Relaxed structures from a DFT study of a free-standing (110) film of 4 cation layers cut from rutile (P42/mnm) TiO2; 2×1 cell, with 1 × (O replaced by 2 Cl) on each face per 38 Å² cell

They can include metastable forms, forms that only their symmetry keeps from distorting, and reference structures, such as a clean host or a free molecule. Many lattices were held, and may come from another functional. Learned potentials proposed many of the starting structures, and made any amorphous part.

A film (4 Cl, 30 O and 16 Ti atoms), relaxed in r2SCAN+rVV10:
50
Lattice="5.9013 0 0 0 6.4826 0 0 0 28.8" pbc="T T F"
Cl 5.898 6.471 7.015
Cl 2.947 3.223 7.602
O 5.898 3.224 8.277
Ti 5.897 6.467 9.217
O 1.494 1.23 9.442
O 4.399 1.23 9.442
Ti 1.368 3.225 9.444
Ti 4.527 3.224 9.446
O 1.494 5.219 9.44
O 4.4 5.219 9.44
Ti 2.947 6.465 9.754
O 2.947 3.225 10.708
O 5.898 3.225 10.761
O 2.947 6.464 11.527
O 5.898 6.465 11.534
Ti 2.948 3.224 12.569
O 1.48 1.957 12.747
O 4.416 1.957 12.747
O 1.478 4.489 12.749
O 4.415 4.49 12.749
Ti 1.394 6.466 12.806
Ti 4.499 6.465 12.809
Ti 5.898 3.223 12.856
O 2.947 6.465 14.065
O 5.898 6.465 14.063
O 2.948 3.221 14.736
O 5.898 3.22 14.734
Ti 2.95 6.461 15.943
Ti 1.55 3.223 15.991
Ti 4.346 3.223 15.993
O 4.431 5.196 16.05
O 1.465 1.247 16.053
O 4.429 1.246 16.053
O 1.465 5.196 16.05
Ti 5.9 6.465 16.23
O 2.947 3.222 17.265
O 5.898 3.221 17.273
O 2.948 6.458 18.039
O 5.898 6.459 18.091
Ti 5.898 3.217 19.046
O 1.451 1.97 19.358
O 4.445 1.97 19.358
O 1.449 4.464 19.36
O 4.445 4.464 19.359
Ti 1.577 6.458 19.354
Ti 4.319 6.459 19.355
Ti 2.947 3.217 19.583
O 2.948 6.458 20.523
Cl 5.899 6.459 21.197
Cl 2.948 3.218 21.785

A film (4 Cl, 30 O and 16 Ti atoms), relaxed in r2SCAN+rVV10:
50
Lattice="5.9013 0 0 0 6.4826 0 0 0 28.6" pbc="T T F"
Cl 2.942 6.478 6.976
Cl 0 3.239 7.511
O 2.947 3.238 8.203
Ti 2.954 6.479 9.192
O 1.446 1.249 9.364
O 4.458 1.249 9.355
Ti 1.561 3.238 9.356
Ti 4.339 3.238 9.351
O 1.446 5.227 9.365
O 4.459 5.226 9.356
Ti 0.006 6.479 9.658
O 5.897 3.238 10.63
O 2.949 3.238 10.677
O 2.962 6.48 11.404
O 5.888 6.481 11.439
Ti 0.001 3.238 12.542
O 1.468 4.509 12.649
Ti 4.285 6.481 12.636
O 1.469 1.97 12.65
O 4.412 1.975 12.656
Ti 2.956 3.24 12.651
O 4.412 4.503 12.655
Ti 1.404 6.48 12.818
O 0.003 6.48 13.977
O 2.931 6.481 13.973
O 0.003 3.239 14.623
O 2.931 3.24 14.627
Ti 1.405 3.24 15.782
O 4.412 1.262 15.945
O 4.412 5.217 15.945
Ti 2.957 6.481 15.95
O 1.468 1.268 15.951
Ti 4.286 3.24 15.964
O 1.469 5.212 15.95
Ti 0.001 6.481 16.059
O 2.963 3.239 17.196
O 5.888 3.24 17.161
O 2.95 6.48 17.923
O 5.898 6.48 17.97
Ti 0.007 3.238 18.942
O 1.447 1.986 19.235
O 4.46 1.985 19.243
O 1.447 4.49 19.236
O 4.459 4.491 19.245
Ti 1.562 6.478 19.246
Ti 4.34 6.478 19.247
Ti 2.955 3.237 19.408
O 2.949 6.48 20.398
Cl 0.001 6.481 21.09
Cl 2.944 3.237 21.624
